PBEsol run on orthorhombic ordered Hg0.4Zn0.6Se (Imm2, orthorhombic) finished: G_Hill = 21.92 GPa, Young's modulus (Voigt–Reuss–Hill average) = 58.49 GPa, ν_H = 0.334, v_L (polycrystal) = 3.633 km/s, v_t (polycrystal) = 1.813 km/s, Debye temperature from elastic constants = 207.9 K
PET-OMAD-S (machine-learned potential) run on rhombohedral Mo2Nb3W2 (R-3m, rhombohedral) finished: G_Hill = 72.94 GPa, Young's modulus (Voigt–Reuss–Hill average) = 197.1 GPa, elastic stiffness coefficient c11 = 313.8 GPa, elastic stiffness coefficient c12 = 170.4 GPa, elastic stiffness coefficient c13 = 179.6 GPa, elastic stiffness coefficient c33 = 301.9 GPa
r2SCAN run on orthorhombic AlCoRuZr (Imm2, orthorhombic) finished: G_Hill = 107.5 GPa, Young's modulus (Voigt–Reuss–Hill average) = 272.1 GPa, ν_H = 0.265, v_L (polycrystal) = 6.507 km/s, v_t (polycrystal) = 3.678 km/s, Debye temperature from elastic constants = 499.1 K
PET-OMat-S (machine-learned potential) run on monoclinic Al5Co2Rh2Ru (P2/m, monoclinic) finished: G_Hill = 110.2 GPa, Young's modulus (Voigt–Reuss–Hill average) = 275.8 GPa, frequency of the highest optical mode at Γ in the computed cell = 396.5 1/cm, enthalpy of mixing ΔH_mix from the P2/m end members Ru3Co2Al5 and Rh3Co2Al5 = -22.59 meV atom⁻¹, ν_H = 0.251, v_L (polycrystal) = 6.753 km/s